First-principles data

When Co5IrSc6 in #65 is calculated with MS-PBEl (remark: doubtful: it includes the strain energy of another functional's geometry), the enthalpy of formation is -0.46 eV per atom. When Ca2Rh in #139 is calculated with PET-OMat-S (machine-learned potential), the enthalpy of formation is -0.29 eV per atom. When AgCo2RhSc4 in #166 is calculated with r²SCAN+rVV10 (remark: doubtful: it includes the strain energy of another functional's geometry), the enthalpy of formation is -0.41 eV per atom. We ran RPA@r²SCAN on Ge2Si in #140 and found that its enthalpy of formation is 0.60 eV per atom.